Calculated properties

trigonal Ni₇Fe₂ in P-31m, #162, Co_Ni (next to 6 Fe and 6 Ni), sublattice concentration 1/21 / HSE06 (remark: doubtful: the cells may be in different spin or electronic states, so their differences needn't come from the stated change) / near-Fermi-level density of states (DOS, window half-width ≈ 0.4 eV): 0.323 states/eV per atom / spin polarisation in the vicinity of the Fermi level: -37.91 % / total spin magnetic moment of the cell: 38.36 Bohr magnetons / largest local spin magnetic moment μ_spin: 3.381 Bohr magnetons
cubic Zn₃Ti₃N in Fd-3m, #227, vanadium replacing titanium, sublattice concentration 1/12 / WC / near-Fermi-level density of states (DOS, window half-width ≈ 0.4 eV): 0.695 states/eV per atom